Computed values

Calculations on a surface Hf atom (bonded to 6 O, and to Cl of the adsorbate; 1.4 Å below the adsorbate-free surface's top heavy atom) beside intact adsorbed Cl2 on bare monoclinic HfO2(-111) (coverage 0.76 per nm²) with PBEsol ΔSCF on r2SCAN+rVV10 geometries (remark: its lab check passed, but had no case like this; at best metastable, as a reacted form is lower; less sure for a transition metal in a compound) yield a Hf 4f7/2 relative binding energy (substrate line set to zero) of 0.04 eV.